DFT results

[HSE06] La4YLiS8 (I-4): calculated bandgap energy = 2.78 eV
[r2SCAN] Sc2HfAu (P4/mmm, no. 123): calculated bandgap energy = 0.00 eV
[LDA] Pt3SSe2Te3 (P3m1, no. 156): calculated bandgap energy = 0.00 eV
[MS-B86bl] ZrNbMoN3 (P6322, no. 182): calculated bandgap energy = 0.00 eV
[PBEsol+DMFT] Ta2WVC4 (Pmm2): calculated bandgap energy = 0.00 eV
[LDA] ordered Mg0.125Cd0.25Zn0.625Se (P3m1, no. 156): calculated bandgap energy = 0.70 eV
[HSE06] AlVCl6 (R-3): calculated bandgap energy = 2.55 eV
[PBE0] ordered In0.8Ga0.2As0.8Sb0.2 (I-4m2, no. 119): calculated bandgap energy = 0.72 eV